the aqueous cleavage of the Ge-N bond of Ge(OH)3-NHGe(OH)3 (a cluster model of the oxidised surface of a nitride of Ge) by F⁻, 3 further explicit waters, etchant at 1 mol/L, associative path | PBE0-D3(BJ)/SMD//B3LYP-D4 (remark: this method missed its lab check) | G(TS4) − G(separated reactants) for Ge-N cleavage at 25 °C: 32.6 kJ/mol | ΔG(separated reactants → product complex) at 25 °C: -9.1 kJ/mol
dissociation of adsorbed MoHO2Br into adsorbed MoO2Br and H on Mo(110) | r²SCAN+rVV10//rev-vdW-DF2 (remark: the same calculation in rev-vdW-DF2 missed its lab check) | forward activation barrier from the adsorbed reactant: 0.43 eV
wurtzite CdS in P6_3mc, substitutional Cr on the Cd site (CrCd) | HSE (remark: this method missed its lab check) | lowest stable net charge: 0.00 e
an antiparallel bilayer of MoSi2N4 in AbBcBbA AcCbCcA stacking, sites lettered from the bottom, anions in capitals | r²SCAN+rVV10 (remark: not checked against measurements) | energy relative to AbBcBbA BaAcAaB stacking: 80.20 meV per unit cell | interlayer spacing d (between the facing atomic planes): 3.460 Å
CH3O adlayer on the Si-terminated CoSi2(111) surface, surface cell area 1.12 nm² | rev-vdW-DF2 (remark: the surface itself rearranges; may be far too high, as forms that rebuild the surface were set aside) | Φ at 11.7 adsorbates per nm²: 2.77 eV | average Bader charge per adsorbate at a coverage of 11.7 nm⁻²: -0.80 e | Φ at 12.6 adsorbates per nm²: 2.73 eV | average Bader charge per adsorbate at a coverage of 12.6 nm⁻²: -0.79 e
amorphous In-Ga-Zn-O (In:Ga:Zn = 1:2:1), In atom (bonded to 6 O at 2.10 to 2.21 Å), quenched sample no. 2, free of defects | r²SCAN with semicore states (remark: such values missed their lab check, which had only other elements; a learned potential made the glass; the sign means little, as η is near 1) | quadrupole coupling constant C_Q of ¹¹⁵In: 79 MHz
N solute at the Σ13 (431)/[-111] symmetrical tilt grain boundary of fcc Cu, 0.98 nm² per solute atom | RPBE (remark: only its sign in r2SCAN was checked against measurements) | change in Griffith work of interfacial separation per solute atom (Rice-Wang, negative if embrittling), solute kept at the site where cleavage finds it: -0.20 eV
decomposition of surface-bound SiH3OC(CH3)(CHC(CH3)(O)) to adsorbed acetylacetonate and adsorbed SiH3 on cobalt (0001), acac: acetylacetonate | rev-vdW-DF2 (remark: this method missed its lab check; a lower, chelated state may have been missed; the path may rise further; it probably has a faster way to split; only an estimate, as no saddle converged; further bonds break past the saddle) | forward activation barrier from the adsorbed reactant: 0.10 eV
carbon interstitial at the Σ5 (310)[001] symmetric tilt GB in RuAl (CsCl structure type), interstitial site of lowest energy, 1 impurity atom per 0.84 nm² | r²SCAN (remark: not checked against measurements) | solute segregation energy from a bulk interstitial position in RuAl (negative for binding): -0.82 eV
solid Cu(C15H21N2)2 (C15H21N2 has SMILES CN=C(C=C(C)[N-]CC(C)C)c1ccccc1), molecular solid, space group: C2/c, formula units per primitive cell: 2 | rev-vdW-DF2 | density: 1.284 g/cc | lattice repeat distance along the unique axis: 13.906 Å | lowest zone-center optical phonon frequency: 31 cm^-1
cyclo[CCH(O)CH2CH2CCHCHCH]* on Rh(211) | rev-vdW-DF2 (remark: this method missed its lab check) | formation energy relative to H2O(g), CH4(g) and H2(g): 6.80 eV
monoclinic ZrO2, H–H defect pair (H(i)–H(i)), charge 0, C1 symmetry, atom: one of the defect's two H, with 1 H and 1 Zr as neighbours | r²SCAN | highest local vibrational mode (LVM) frequency with only this atom allowed to move: 3096 cm^-1 | second-highest vibrational wavenumber from the single-atom partial Hessian (all other atoms frozen): 1029 cm^-1 | Einstein wavenumber along the softest principal axis (all other atoms fixed): 453 cm^-1
copper–tin neutral-atom pair in isolation, different orbitals for different spins, lowest state found | scalar-relativistic r²SCAN | expectation value of the total spin-squared operator S² at r = 0.3 Å: 0.76 | expectation value of the total spin-squared operator S² at r = 0.35 Å: 0.75 | expectation value of the total spin-squared operator S² at r = 0.4 Å: 0.75 | expectation value of the total spin-squared operator S² at r = 0.45 Å: 0.76 | expectation value of the total spin-squared operator S² at r = 0.5 Å: 0.76 | expectation value of the total spin-squared operator S² at r = 0.6 Å: 0.76
bare, unpassivated amorphous InGaZnO4, C atom (in C5H5Mg; bonded to H and 2 C) of reacted MgCp2 (split into C5H5Mg (on O and Zn) and C5H5 (on In)), adsorbate coverage of 0.86 per nm² | r²SCAN+rVV10 (remark: one small patch, and a learned potential made the glass; other products may be lower) | interatomic distance between bonded C and H atoms: 1.08 Å | smallest bonded C–C distance: 1.39 Å | longest C–C bond: 1.44 Å | vertical distance above the highest heavy atom of the adsorbate-free surface: 0.7 Å
antipolar orthorhombic Pbca HfO2 with a barium cation fraction of 3.12% and a compensating oxygen-vacancy concentration of 1.56% of O sites, epitaxial constraint: polar phase (001), biaxial strain +3%, orientation of lowest energy for this phase, 1 SQS, Hf31BaO63 | r²SCAN+rVV10 | volume/cation: 34.19 Å³ | average in-plane stress (positive = tensile, negative = compressive): 9.7 GPa
Cl on O's site in amorphous In-Ga-Zn oxide (In:Ga:Zn = 1:3:2), at an O site originally bonded to Ga at 1.84 Å, Ga at 1.85 Å, Zn at 1.99 Å, Fermi level at the conduction band minimum, against ½Cl2 and ½O2 | r²SCAN (remark: a learned potential made the glass; not checked against measurements; one site in one model; includes a lasting rearrangement of the glass) | formation energy at charge -1: 2.65 eV
methylated amorphous SiO2 with 2.8 Si-CH3/nm² and 1.4 OH/nm² (model of SiOCH), tricarbonyl(1,3-cyclohexadiene)ruthenium adsorbed, 1.45 nm² supercell | optB88-vdW//r²SCAN+rVV10 (remark: not checked against measurements; one patch of a glass that a learned potential made; the slab may have a lower form) | non-dissociative adsorption energy (negative if bound): -0.85 eV
the gas-phase dissociative electron attachment e⁻ + Ru(O2CH) → Ru + O2CH⁻ | PBE0-D3(BJ)//ωB97X-D3(BJ) (remark: not checked against measurements; an atom's spin-orbit lowering may be too small) | thermodynamic threshold energy at 0 K: 0.22 eV
thermal ALD of TiN on N/Ti-terminated TiN(100) from TiBr4, then NH3, then H2, doses: 10 Pa for 2 s then 100 Pa for 10 s then 100 Pa for 10 s, with 5 s purges | a mean-field microkinetic model on r²SCAN+rVV10//rev-vdW-DF2 (worse than guessing on published processes) (remark: this model missed its lab check; the model lacks some of a nitride's states, so a lack of growth may be false; no growth of TiN; that may be false, as this functional puts deposition too far uphill) | net areal density of N atoms added per cycle at 400 °C: 0.00 atoms/nm² | net areal density of Ti atoms added per cycle at 400 °C: 0.00 atoms/nm²
clean (0001) surface of ruthenium, dicarbonyl(cyclopentadienyl)(ethyl)ruthenium adsorbed on a full inhibitor layer of aniline (bound by aniline → C6H6N* + ½ H2; 1.9 per nm²), less one molecule per cell,, at a gas pressure of 10 Pa, in a 1.57 nm² simulation cell | transition-state theory on optB88-vdW//r²SCAN+rVV10 (remark: not checked against measurements; with estimated vibrations) | base-10 logarithm of the equilibrium fractional coverage of the intact adsorbate at 250 °C, without reactions: 0.0
beta-Si3N4, substitutional O on the N site (ON), 3-fold Si-coordinated N site, mean distance 1.74 Å, total magnetic moment 1 μB for q = -2 and 0 μB for q = -3, metastable configuration for q = -3 | HISS (remark: it has rearranged away from the named sites; one charge is never the lowest (negative U)) | mass-weighted lattice relaxation ΔQ between the -2 and -3 charge states: 1.77 amu^½ Å | peak atomic displacement for the -2/-3 charge-state pair: 0.18 Å
Si(100)-(2×1) surface made up of H–Si–Si–NH2 dimers with all NH2 groups on one side of the row, band of the antisymmetric Hf-Cl stretch of Cl bonded to Hf (mixed with the motion of the slab's own bonds; one mode per cell) at the reacting site after the step N-H* + HfCl4 → N-HfCl3* + HCl, cell area 1.2 nm² | r²SCAN+rVV10 (remark: not checked against measurements; this method's intensities are noisy on Si and Ge, and weak ones by twofold or more; the product may have lower forms; less sure, as it couples to atoms that were held) | out-of-plane IR intensity per cell: 1.7 km/mol
IrSi in Pnma, Ir vacancy | GGA-PBEsol (remark: the same calculation in r2SCAN missed its lab check on diffusion in compounds; the perfect crystal would probably distort at 0 K; a lower path may exist; the crystal distorts easily, so it may depend on the cell; may not be converged with the cell's size) | Ea for diffusion ∥ a, including the formation energy, stoichiometric material at 300 °C: 4.61 eV | total diffusion barrier along the b axis including defect formation, at stoichiometry and 300 °C: 4.81 eV | Ea of diffusion along [001], formation energy included, stoichiometric material at 300 °C: 4.81 eV
niobium–xenon neutral-atom pair in isolation, lowest electronic state found, classical scattering, repulsive part of the potential, vs. center-of-mass energy | scalar-relativistic PBE0 (remark: not checked against measurements) | momentum-transfer cross section at 100 eV: 5.88 Å² | momentum-transfer cross section at 300 eV: 3.62 Å² | momentum-transfer cross section at 1000 eV: 1.94 Å² | momentum-transfer cross section at 3000 eV: 1.04 Å²
lanthanum and niobium co-doped tetragonal-phase Hf0.5Zr0.5O2 (P42/nmc), at 12.5% and 12.5% of cation sites, respectively, unstressed, disorder represented by a single Hf12Zr12La4Nb4O64 quasirandom cell | HSE06 on r²SCAN+rVV10 geometries (remark: not checked against measurements) | top of the occupied states relative to that of the polar Pca2_1 phase, anion-aligned: -0.08 eV | conduction band minimum relative to that of the polar Pca21 phase (aligned at the anions): 0.17 eV
otherwise H-terminated Si(001)-(2×1), reaction H* + Br* → HBr(g) (recombinative desorption) at the two atoms of one dimer (Si-H and Ge-Br), 2.36 nm² surface cell | RPBE//r²SCAN+rVV10 (remark: not checked against measurements) | E_rxn to fully separated products: 2.06 eV | ΔE(ads. products), pre-desorption reaction energy: 2.24 eV | desorption energy E_des (gaseous product): -0.18 eV
cleavage of the Sb(NH2)2–NH2 bond in gas-phase Sb(NH2)3 | r²SCAN-D4//ωB97X-D3(BJ) (remark: not checked against measurements) | ΔE_diss(0 K): 2.74 eV
monoclinic HfO2, Ta interstitial (Ta(i)), charge -2, spin 1/2, about C1 symmetry, nucleus: Hf with 7 O at 2.03 to 2.28 Å, 4.32 Å from the atom with the most spin | HSE (remark: this charge is never the stable one) | Voronoi spin population of the atom: 0.002 electrons
Al3Sc in Pm-3m | RPBE on rescaled r²SCAN geometries (remark: not checked against measurements) | bulk ballistic conductance per unit area along [10-1] at 300 K: 0.562 ×10¹⁵ S/m²
gaseous ZnH(vinyl)⁺, doublet, cation of: hydrido(vinyl)zinc | ωB97X-D3(BJ) | Hirshfeld charge on Zn: 0.62 e | Hirshfeld net atomic charge of the lone H substituent at the central Zn: -0.07 e | Hirshfeld (stockholder) charge on the ethenyl ligand: 0.45 e | unpaired spin population on zinc from Hirshfeld analysis: 0.08 | spin population (Hirshfeld) of the terminal hydrogen attached to the central zinc: 0.03 | Hirshfeld spin population of the vinyl group: 0.89
the gas-phase dissociation Rh(CO)(PMe3)⁺ → Rh(CO) + PMe3⁺ | ωB97M-V//ωB97X-D3(BJ) (remark: not checked against measurements) | ΔE_diss(0 K): 3.33 eV
+2 charge state of the peroxide created when holes self-trap in amorphous 2:1:1 In-Ga-Zn oxide, within a few Å of a VBM O site (initial bond lengths: O–Ga 1.88 Å, O–Zn 1.88 and 1.91 Å), EF = E_CBM, vs. defect-free film | HISS (remark: a learned potential made the glass; not checked against measurements, and a related check on crystals missed; one site in one model) | formation energy at charge +2: 3.99 eV